Simulation summary

According to ωB97X-D3(BJ), the gas-phase ligand-exchange reaction CoCl₂ + Al(C₂H₅)₃ → Co(C₂H₅)Cl + Al(C₂H₅)₂Cl has a Co-C distance (new bond in the first product) of 1.95 Å, a Co-C Mayer bond order (new bond in the first product) of 1.02, a Hirshfeld charge on the Co in the first product of 0.49 e, a Al-Cl distance (new bond in the second product) of 2.11 Å, a Al-Cl Mayer bond order (new bond in the second product) of 1.14 and a Hirshfeld charge on the Al in the second product of 0.56 e.